We ran ωB97M-V with measured sublimation enthalpies on the overall deposition reaction WOCl₄(g) + 2 Al(CH₃)₃(g) → W(s) + 2 Al(CH₃)Cl₂(g) + CO(g) + 3 CH₄(g) (remark: this method missed its lab check) and found that its reaction enthalpy ΔH at T = 298 K is -4.47 eV.

We ran PBEsol on HSE06 geometries on C on N's site next to C on N's site in wurtzite AlN in P63mc (charge +1, spin 1/2, about Cs symmetry, nucleus: Al with 3 N at 1.89 Å and 2 C at 1.94 to 2.30 Å, 1.94 Å from the atom with the most spin) (remark: this charge is never the stable one; the isotropic part lacks core polarization) and found that its ²⁷Al isotropic hyperfine coupling constant is -7.94 MHz and its ²⁷Al dipolar hyperfine coupling b (A_∥ = a_iso + 2b) is -0.60 MHz.

We ran rev-vdW-DF2 on a single Mg adatom on bare rutile TiO2(110) (non-reacted adsorption configuration) (remark: the same calculation in r2SCAN+rVV10 missed its lab check; depends on the slab's thickness) and found that its adatom adsorption energy vs. free atom, sign chosen so that positive means bound is 2.17 eV.

When gaseous S(OiPr)2 (name: diisopropoxosulfur) is calculated with B2GP-PLYP-D3(BJ)//ωB97X-D3(BJ) (remark: not checked against measurements), the vertical ionisation energy (VIE) is 8.24 eV, the adiabatic ionization potential is 7.55 eV, the AEA is 0.19 eV and the VDE of the anion is 2.37 eV.

We ran DFT-HSE06 on an Al dopant on a Hf site paired with a Si dopant on a Hf site in HfO₄Zr in Pc (polar orthorhombic phase, Hf and Zr in alternate (001) planes, charge 0, spin 1/2, about C1 symmetry, nucleus: O with 1 Hf at 2.05 Å, 1 Al at 2.08 Å, 1 Zr at 2.17 Å and 1 O at 2.19 Å, 2.19 Å from the atom with the most spin) (remark: a lower, rearranged state exists) and found that its ¹⁷O isotropic hyperfine coupling constant is -76.7 MHz, its anisotropic ¹⁷O hyperfine coupling constant b (A∥ = a + 2b) is -45.5 MHz, its e²qQ/h for ¹⁷O is -3.26 MHz, its EFG asymmetry parameter η is 0.38, its net spin within the atom's Voronoi cell is 0.274 electrons and its s contribution to the site's PAW-sphere spin magnetisation is 0.011 electrons.

When Zr segregant at the Ta-terminated Ir(111)/WC-type TaN(0001) coincidence interface (solute at the most compressed of the Ir sites, 1.02 nm² of interface per solute, matching 16:13 surface unit cells, rotated 13.9°, TaN at 2.7% and 2.7% strain) is calculated with DFT-r2SCAN (remark: not checked against measurements; an idealized interface, with no sites tried inside the TaN), the energy of the segregated solute minus that of the solute on a substitutional site in bulk Ir is 0.33 eV.

When Au on Si's site near the interface of pseudomorphic Si0.75Ge0.25 on Si(001) (in Si₀.₇₅Ge₀.₂₅, 2.1 Å from interface 1, bonded to 4 Si atoms) is calculated with DFT-HSE06 (remark: one site in one model; one charge is only metastable), the Franck–Condon (vertical) charge transition level, -1 → -2, above the Si₀.₇₅Ge₀.₂₅ valence band edge is 1.04 eV, the Franck-Condon relaxation energy in charge state -2 after the vertical transition from -1 is 0.10 eV, the Franck–Condon (vertical) charge transition level, -2 → -1, above the Si₀.₇₅Ge₀.₂₅ valence band edge is 0.83 eV, the Franck-Condon relaxation energy in charge state -1 after the vertical transition from -2 is 0.11 eV and the mass-weighted distortion ΔQ (-1/-2) is 1.6 amu^½ Å.

We ran DFT-PBEsol on the band of the bend of OH bonded to Si (mixed with the motion of the slab's own bonds; Si-O stretch of OH bonded to Si; the lower in wavenumber of 2 such; one mode per cell) at the reacting site after the step Mg-O-H* + HfCl4 → Mg-O-HfCl3* + HCl (earlier: MgCp2 binds at O-H and loses Cp as CpH, then H2O replaces the grafted group's Cp with OH, releasing CpH) on hydroxylated α-cristobalite SiO₂(101) (single silanols, 4.9 OH/nm²) (1.6 nm² surface cell) (remark: not checked against measurements; the product may have lower forms; less sure, as it couples to atoms that were held) and found that its infrared band strength per cell for out-of-plane polarisation is 0.4 km/mol.